compound  case  method  remark  mean H-C ICOHP for added H bonded to 1 C [eV]  ICOBI-derived mean bond order of H–C bonds formed by added H having 1 C in the first coordination shell
4H-SiC(11-20) dosed from the pristine state to 0.9 adsorbed HBr per nm²  1.07 nm² slab cell  r2SCAN+rVV10  from a provisional projection  -7.93  0.89